rev-vdW-DF2 predicts that the oxygen adatom on the (0001) face of ruthenium with a pre-existing adlayer of 1.9 2,4-pentanedionate ligands per nm² (1.59 nm² cell, acac: acetylacetonate) (remark: this method missed its lab check on clean surfaces; the clean surface's cell may differ in width) has a change in adsorption energy relative to the clean surface (positive = weaker binding) of 0.24 eV.
rev-vdW-DF2 predicts that atomic H adsorbed on Mo(110) precovered with 9.1 O per nm² (1.75 nm² cell) (remark: this method missed its lab check on clean surfaces; the clean surface's cell may differ in width) has a change in adsorption energy relative to the clean surface (positive = weaker binding) of 0.16 eV.